| compound | space group | system | functional | remark | result |
|---|---|---|---|---|---|
| amorphous mixed oxide of indium, gallium and zinc in the atomic proportions 1:4:1 | - | O atom (bonded to 3 Ga and 1 Zn; 3.47 Å from the defect) at an O vacancy (charge 0; the missing O was bonded to 1 In, 1 Ga and 2 Zn; nearest metals Zn at 1.7 Å, In at 1.7 Å, Zn at 1.8 Å, Ga at 2.4 Å and Ga at 3.6 Å) | r²SCAN | not checked against measurements; a learned potential made the glass; with the core hole its sign may differ | initial-state O 1s binding-energy shift (relative to its element's mean in the defect-free film) 0.53 eV; initial-state O 1s binding-energy shift (relative to the same atom without the defect) 0.20 eV |
| Si(110) surface with each topmost Si atom bonded to one H atom | - | etch step (*Si)(*SiH)2SiBr + H2O(g) → (*Si)(*SiH)SiBr(OH) + *SiH2 (H2O breaking the Si-Si chain bond), periodic slab with a lateral area of 1.25 nm² | HSE06-D3(BJ)//r2SCAN+rVV10 with a ωB97M-V cluster correction | not checked against measurements | adsorption energy before reaction (negative if bound) -0.18 eV; reaction energy (from the separated reactants to the product) 0.59 eV |
| single GeSe sheet adopting the SnS crystal structure | - | under -4% biaxial strain, relaxed from a polar initial structure | HSE06 on r2SCAN+rVV10 geometries | not checked against measurements; another form is lower than the polar one | in-plane 2D polarization 510 pC/m; effective charge of a metal atom over its polar displacement 5.5 e |
| corundum (Al₂O₃) | - | carbon at the oxygen position paired with germanium at the aluminum position, charge 0, spin 1/2, about C1 symmetry, nucleus: O with 3 Al at 1.87 to 1.99 Å and 1 Ge at 2.03 Å, 2.76 Å from the atom with the most spin | PBEsol on HSE06 geometries | - | isotropic ¹⁷O hyperfine coupling a -6.05 MHz; axial ¹⁷O hyperfine coupling b (A∥ = a + 2b) -4.01 MHz; quadrupole coupling eQVzz/h of ¹⁷O 2.74 MHz; net spin on the atom (in its Voronoi cell) 0.024 electrons |
| bare anatase TiO2(101) | - | O atom (bonded to C and Si, and to Ti of the surface) of intact adsorbed SiMe3(OMe), coverage 0.86 per nm² | r2SCAN+rVV10 | - | bond length O-C 1.45 Å; bond length O-Si 1.71 Å; bond length O-Ti (to the surface) 2.27 Å; height above the adsorbate-free surface's top heavy atom 1.4 Å |
| reaction Al(N(CH3)2)3* → Al(N(CH3)2)2* + N(CH3)2* on Al-terminated θ-CuAl2(001) precovered with 2.2 acac per nm² | - | 1.83 nm² cell, acac: acetylacetonate | r2SCAN+rVV10//rev-vdW-DF2 | the same calculation in rev-vdW-DF2 missed its lab check on clean surfaces' barriers; the layer has a lower arrangement that the search missed; the surface itself rearranges; the layer rearranges into a higher form than its reference, and a lower one may exist | energy of the transition state relative to the gas-phase reactant -0.04 eV; energy of the transition state less that on the clean surface, both relative to the gas 1.79 eV |
| zinc-blende AlAs | F-43m | vacancy of As, net spin 0 μB at charge +3 and 1 μB at charge +2 | r²SCAN | one charge is never the lowest (negative U) | mass-weighted displacement ΔQ between the charge states (+3/+2) 3.54 amu^½ Å; largest displacement of an atom between the charge states (+3/+2) 0.32 Å |
| amorphous mixed oxide of indium, gallium and zinc in the atomic proportions 3:2:1 | - | Ga atom (bonded to 4 O at 1.80 to 1.89 Å), defect-free, melt-quenched sample 5 | r2SCAN with semicore states | such values missed their lab check; a learned potential made the glass; the sign means little, as η is near 1 | quadrupole coupling C_Q of ⁷¹Ga -24.4 MHz |
| α-cristobalite SiO₂(101) surface with 4.9 single silanol groups per nm² | - | band of the O-H stretch of hydrogen-bonded OH bonded to Hf and Si (one mode per cell) at the reacting site after the step Ge-O-H* + HfCl4 → Ge-O-HfCl3* + HCl (earlier: GeCl4 binds at O-H and loses Cl as HCl, then H2O replaces the grafted group's Cl with OH, releasing HCl (three times)), lateral cell size 1.6 nm² | rev-vdW-DF2 | not checked against measurements; the product may have lower forms | infrared intensity (per cell, field normal to the surface) 1.2 km/mol |
| an O vacancy near the interface of Al2O3/SiO2 on Si(001) | - | 0.9 Å into the amorphous SiO2 from interface 4, the lower (001) face of Si against SiO2, at a site bonded to 2 Si, Fermi level at the VBM of Si, against O2 molecules | HSE | one site in one model; includes a wider rearrangement of the stack; not converged with the cell's size; not checked against measurements | formation energy (charge +1) 7.04 eV |
| Ga vacancy near the pseudomorphic Al₀.₅Ga₀.₅N/GaN(0001) interface | - | GaN (0001̄) N-face against Al₀.₅Ga₀.₅N, interface 2, 4.2 Å into GaN, site bonded to 4 N | HSE | one site in one model; the defect moves or rebonds away from this site; this method missed its lab check | transition level above valence band of GaN (+4/+3) 0.17 eV; transition level below conduction band of GaN (+4/+3) 3.04 eV; transition level above valence band of Al0.5Ga0.5N (+4/+3) 0.44 eV; transition level below conduction band of Al0.5Ga0.5N (+4/+3) 3.71 eV; transition level above valence band of GaN (+3/0) 0.86 eV; transition level below conduction band of GaN (+3/0) 2.35 eV |
| 4H-SiC | - | magnesium at the silicon position paired with vanadium at the silicon position, 4H polytype, charge +1, spin 1, on the hexagonal site of Si and the quasi-cubic site of Si, about Cs symmetry, nucleus: Si with 4 C at 1.86 to 1.89 Å, 1.86 Å from the atom with the most spin, mean of 2 alike | r2SCAN on HSE06 geometries | - | net spin on the atom (in its Voronoi cell) 0.006 electrons |
| Mo | Im-3m | cleavage through a sheet of Nb on Mo sites in the (100) plane, 2.52 Nb per nm² or 1 per 4 primitive cells of the plane, neutral cell, cut between atomic planes 1.58 Å apart | r2SCAN+rVV10 on r2SCAN geometries | not checked against measurements; may be of another magnetic state; r2SCAN probably overstates the clean faces' magnetism | relaxed work of separation (both faces together) 7.43 J/m² |
| an extra Ir atom in densified amorphous SiO2 | - | charge 0, mean over cells | r²SCAN | not checked against measurements; the glass is a bond-switching model | barrier to migrate 10 Å from its lowest site 2.04 eV |
| gaseous PdCp(NH2) | - | name: amido(cyclopentadienyl)palladium | G0W0@ωB97X-D3(BJ)//ωB97X-D3(BJ) | not checked against measurements | binding energy of occupied level 1 (counted from the highest, with levels of like energy grouped) 7.5 eV; binding energy of occupied level 2 (counted from the highest, with levels of like energy grouped) 8.3 eV; binding energy of occupied level 3 (counted from the highest, with levels of like energy grouped) 8.8 eV; binding energy of occupied level 4 (counted from the highest, with levels of like energy grouped) 9.5 eV; binding energy of occupied level 5 (counted from the highest, with levels of like energy grouped) 10.0 eV; binding energy of occupied level 6 (counted from the highest, with levels of like energy grouped) 10.4 eV |
| adatom on Fe(110) | - | reaction Fe* + 2 CH3COOH(g) → Fe(CH3COO)2(g) + H2(g) at the added Fe atom (originally bonded to 4 Fe), lateral cell area of 1.44 nm² | rev-vdW-DF2//r2SCAN+rVV10 | not checked against measurements; its electronic state is in doubt | overall reaction energy per atom removed 0.67 eV |
| CH₂C/Ir(100) | - | - | RPBE//rev-vdW-DF2 | the same calculation in rev-vdW-DF2 missed its lab check | formation energy (against CH4(g) and H2(g)) 2.07 eV |
| amorphous mixed oxide of indium, gallium and zinc in the atomic proportions 4:2:3 | - | O atom (neighbours Zn at 1.95 Å (which has 4 O), Zn at 2.04 Å (4 O), In at 2.13 Å (6 O), In at 2.32 Å (6 O)), melt-quench model no. 5, without defects, 1 eV smearing, energy calibration from the experimental ZnO peak position | r2SCAN with a full core hole | such values missed their lab check; a learned potential made the glass | onset of the O K-edge absorption (where the cross-section reaches 0.25 Mb) 531.90 eV; centroid of the O K-edge absorption (over 528 to 548 eV) 538.36 eV; peak energy of the O K-edge absorption (1st of 2 peaks) 533.5 eV; peak energy of the O K-edge absorption (2nd of 2 peaks) 539.0 eV |
| monoclinic ZrO₂ | - | magnesium at the zirconium position paired with tantalum at the zirconium position, charge -2, spin 1/2, about C1 symmetry, nucleus: Ta with 7 O at 2.00 to 2.25 Å, part of the defect and with the most spin | r2SCAN on HSE06 geometries | - | net spin on the atom (in its Voronoi cell) 0.573 electrons |
| vapor-phase ligand metathesis of SiBr₄ with SiCl₄ giving SiBr₃Cl and SiBrCl₃ | - | - | transition-state theory with Eckart tunneling on PBE0-D3(BJ)//ωB97X-D3(BJ) | not checked against measurements | log10 of the rate constant in cm³ molecule⁻¹ s⁻¹ (100 °C, high-pressure limit) -42.7; log10 of the rate constant in cm³ molecule⁻¹ s⁻¹ (200 °C, high-pressure limit) -36.8; log10 of the rate constant in cm³ molecule⁻¹ s⁻¹ (300 °C, high-pressure limit) -32.9; log10 of the rate constant in cm³ molecule⁻¹ s⁻¹ (400 °C, high-pressure limit) -30.1 |
| gaseous SiH2FCl | - | name: chlorofluorosilane | binary-encounter-Bethe (BEB) theory on G0W0 levels//ωB97X-D3(BJ) | this method missed its lab check | peak total electron-impact ionization cross section 7.68 Å² |
| a Si vacancy near the interface of HfO2/SiO2 on Si0.75Ge0.25(001) strained to Si | - | 1.6 Å into the Si0.75Ge0.25 from interface 4, the lower (001) face of Si0.75Ge0.25 against SiO2, at a site bonded to 4 Si | HISS | one site in one model; one charge is only metastable; the defect moves or rebonds away from this site; includes a wider rearrangement of the stack; not converged with the cell's size; the same calculation in HSE06 missed its lab check | transition level above valence band of Si0.75Ge0.25 (+2/0) -0.11 eV; transition level above valence band of Si0.75Ge0.25 (+1/0) -0.04 eV |
| aqueous [CuF(H2O)5]²⁺ | - | octahedral, triplet | B3LYP-D4/C-PCM with no outer waters | - | bond length from Cu to F 1.867 Å; shortest bond length from Cu to water 2.002 Å; longest bond length from Cu to water 2.024 Å |
| cubic diamond (C) | - | substitutional beryllium paired with substitutional germanium, charge -1, spin 1/2, about C3v symmetry, nucleus: C with 3 C at 1.51 to 1.53 Å and 1 Be at 1.61 Å, 2.52 Å from the atom with the most spin, mean of 3 alike | DD-PBE0 on HSE06 geometries | - | isotropic ¹³C hyperfine coupling a 19.4 MHz; axial ¹³C hyperfine coupling b (A∥ = a + 2b) 8.11 MHz; net spin on the atom (in its Voronoi cell) 0.065 electrons |